Simulation summary

| Compound | Space group | System | Theory | Remark | Result |
|---|---|---|---|---|---|
| gas-phase ion-pair dissociation e⁻ + SeOF₂ → SeF₂⁺ + O⁻ + e⁻ | - | - | PBE0-D3(BJ)//ωB97X-D3(BJ) | not checked against measurements | 0 K thermochemical threshold energy 12.87 eV |
| STHs (O-O peroxide defect, q = +2) in a-Ga-Zn-O (Ga/Zn = 5/1) | - | charge +2, as a peroxide ion, with O bonded to Ga at 1.88 Å, and O bonded to Ga at 1.87 Å, Ga at 1.89 Å | DFT (r2SCAN) | a learned potential made the glass | oxygen–oxygen bond length 1.475 angstrom; highest harmonic vibrational frequency of the defect atoms (host fixed) 897 cm-1; mean q_Bader of that O -0.70 e |
| β-Si₃N₄ | P6₃/m | antimony-on-nitrogen substitution, at the N site with 3 Si neighbors (average distance 1.74 Å), spin moment 1 μB in the +3 charge state and 0 μB in the +2 charge state, with the +2 charge state in a metastable structure | hybrid DFT (HSE06) | it has rearranged away from the named sites; such values missed their lab check | photoluminescence linewidth at 0 K for recombination of a conduction-band electron with the defect in charge state +3 0.52 eV |
| reaction Al(CH3)2Cl* → Al(CH3)2* + Cl* on Al-terminated θ-CuAl2(001) precovered with 6.8 CH3 per nm² | - | A = 1.46 nm² | RPBE//rev-vdW-DF2 | this method puts whole depositions too far uphill; the surface itself rearranges; the layer rearranges into a higher form than its reference, and a lower one may exist | ΔE_rxn (species adsorbed separately) 1.56 eV |
| singly charged NH₄ cation in the aqueous phase | - | singlet | ωB97M-V/SMD//B3LYP-D4 with no outer waters | - | intrinsic atomic orbital (IAO) charge of the most negative donor atom -0.60 e; most positive IAO partial charge among the hydrogen atoms 0.400 e |
| aqueous [Pd(C5H7O2)(H2O)2]⁺ | - | square planar, singlet, ligand bound by 2 carbonyl O; ligand, in any protonation state: acetylacetonate | ωB97M-V/SMD//B3LYP-D4 with no outer waters | a structure keeps a stray imaginary mode | intrinsic atomic orbital (IAO) charge of the Pd atom 1.02 e; intrinsic atomic orbital charge on the acetylacetonate ligand -0.36 e; mean IAO partial charge on the H₂O ligands 0.17 e; most positive IAO partial charge among the hydrogen atoms 0.448 e |
| H-covered InN(0001)-2×2 with N adatoms | - | reaction H(g) + H* → H2(g) (abstraction by a radical) at a surface N adatom, 1.30 nm² cell | r2SCAN+rVV10 | - | TS distance between the two H atoms that become bonded 0.85 angstrom; R(N-H) in the transition-state geometry, bond broken 1.39 angstrom; lower bound on the imaginary frequency of the transition state 788 cm-1 |
| an O vacancy with added H near the interface of amorphous SiO2 on amorphous InGaZnO4 (model 2) | - | 6.6 Å into the amorphous InGaZnO4 from interface 1 | hybrid DFT (HSE06) | one site in one model; the passivant doesn't stay bonded at the defect; this method missed its lab check | isotropic 69Ga hyperfine splitting constant of the atom bearing the most spin density, in the +2 charge state 1527.6 MHz |